First-principles data

## ThPa₂Te₉ (space group Pbcn, no. 60)
optB86b-vdW results
ΔEf: -0.81 eV/atom

## Rb₃GdSc₂O₆ (space group P6₃/mcm, no. 193)
hybrid DFT (HSE06) results
calculated band gap: 4.96 eV

## CsLa₃SnTe₃(113̄) surface (space group P2₁/m, no. 11)
DFT (r2SCAN) results
surface energy γ: 0.39 J/m2

## L12 Cu₃Al (space group Pm3̄m, no. 221), Pb as a dilute alloying solute
DFT (r2SCAN) results
solution energy of Pb on the Al site: 1.69 eV
Al-site substitutional solution enthalpy of Pb at solute saturation: 1.69 eV
ΔV per Pb-for-Al substitution: 11.7 Å³
Pb_Al–vacancy binding energy: 0.43 eV

## Zr₃PbC₂ (space group P6₃/mmc, no. 194)
DFT (r2SCAN) results
rigidity modulus: 97 GPa
Young's modulus of elasticity: 238 GPa

## Mo₄NiC₂ (space group I4/mmm, no. 139)
DFT (r2SCAN) results
ΔEf: 0.08 eV/atom

## Ca₃SnSe₄ (space group P2/c, no. 13), As replacing Se
r2SCAN, against HSE06's band edges results
acceptor transition level of the dopant relative to the valence-band maximum: 0.60 eV
deepest defect transition level, from the nearer of the VBM and CBM: 0.60 eV

## Hf3GeSi2O12 (space group C2/c)
DFT (r2SCAN) results
bulk modulus B: 250 GPa